Simulation summary

[r2SCAN meta-GGA] Ta3W4 (space group I4/mmm): theoretical density = 18.19 g/cc, energy relative to competing phases = 17 meV per atom, cohesive energy of the solid = 8.06 eV atom⁻¹, density of states at the Fermi energy = 0.51 per eV per atom
[r2SCAN+rVV10] Cu2MgSiS4 (space group I-42m): theoretical density = 3.47 g/cc, energy relative to competing phases = 9 meV per atom, cohesive energy of the solid = 4.25 eV atom⁻¹ [measured: Cu2MgSiS4 (phase not stated): density 3.392 g/cm³ (X-ray density, orthorhombic)]